DFT results

r2SCAN on HSE06 geometries run on baddeleyite (O2Zr), Ca_Zr-Si_Zr, charge -1, spin 1/2, about C1 symmetry, nucleus: Zr with 7 O at 2.03 to 2.24 Å, 2.22 Å from the atom with the most spin (remark: this charge is never the stable one; the isotropic part lacks core polarization; in a test radical the isotropic part was over 25% off the all-electron value) finished: axial ⁹¹Zr hyperfine coupling b (A∥ = a + 2b) = 0.42 MHz